According to HSE06 on r2SCAN geometries, an O atom (bonded to 1 In and 2 Ga; 2.96 Å from the defect) at interstitial H (charge -1; as a hydroxyl; nearest metals Ga at 2.6 Å, Ga at 2.6 Å, In at 2.6 Å, Ga at 2.6 Å and In at 2.7 Å) in non-crystalline In–Ga–Zn oxide with [In]:[Ga]:[Zn] = 3:2:1 (remark: such values missed their lab check; a learned potential made the glass; it may ionize in a larger cell; metals trap two of the electrons, and in HSE06 such forms are almost never as stable as charge +1) has a quadrupole coupling C_Q of ¹⁷O of 5.99 MHz.